Calculated properties

r²SCAN predicts that PdMo5Ta6 in Immm has a total DOS at the Fermi energy calculated with SOC of 0.46 per eV per atom. r²SCAN predicts that Sn8Pt2Ni in P-1 has a total DOS at the Fermi energy calculated with SOC of 0.35 per eV per atom. r²SCAN predicts that SnPt4Y2Si3 in P-4m2 has a total DOS at the Fermi energy calculated with SOC of 0.50 per eV per atom. r²SCAN predicts that SrCaAu2Al2 in P-3m1 has a total DOS at the Fermi energy calculated with SOC of 0.57 per eV per atom. r²SCAN gives PtPdHf in P-3m1 a total DOS at the Fermi energy calculated with SOC of 0.50 per eV per atom. r²SCAN predicts that FeY4Te in Pnma has a total DOS at the Fermi energy calculated with SOC of 0.69 per eV per atom. r²SCAN gives Sc6SbP2Se3 in C2/m a total DOS at the Fermi energy calculated with SOC of 0.37 per eV per atom. r²SCAN gives Ta3TiGe2C2 in P3m1 a total DOS at the Fermi energy calculated with SOC of 0.43 per eV per atom. r²SCAN gives GaIr2Sc2 in Immm a total DOS at the Fermi energy calculated with SOC of 0.43 per eV per atom. r²SCAN predicts that Ir2BaGeP in I4mm has a total DOS at the Fermi energy calculated with SOC of 0.36 per eV per atom. r²SCAN gives AuRu4Zr5 in P4/mmm a total DOS at the Fermi energy calculated with SOC of 0.40 per eV per atom. r2SCAN+rVV10 gives SnY4Sb3 in Pm-3m a total DOS at the Fermi energy calculated with SOC of 0.29 per eV per atom.